First-principles data

| Formula | Symmetry | Theory | Mean distance d_avg of the 18 nearest atoms from the Cs site [Å] |
|---|---|---|---|
| Ag2AuCsS2 | C2/c, monoclinic | r2SCAN meta-GGA | 4.049 |
| As2Be4CsP | C2/m, monoclinic | HSE06 hybrid DFT | 3.764 |